Calculated properties

Formula; Space group; Case; Functional; Remark; E_f [eV atom⁻¹]
LaY2ScP4; Imma; Imma order with 62% unlike pairs; SG4; doubtful: it includes the strain energy of another functional's geometry; -1.51
CuCo; Pmma, orthorhombic; -; HSE; doubtful; 0.00
BeAg2SnTe4; Ama2; -; r²SCAN; -; -0.19
La3Cd2Sn4; C2/m; -; r²SCAN; -; -0.67
Ir3Pd; Pmmn, orthorhombic; -; HSE; -; 0.25
Co2Pt3Ni3; Cm, monoclinic; -; HSE; -; -0.27
La2GaAl4Si; Amm2, orthorhombic; -; optB86b-vdW; -; -0.52
PtMn8; I4/mmm, tetragonal; -; PET-OMat-S (machine-learned potential); -; -0.05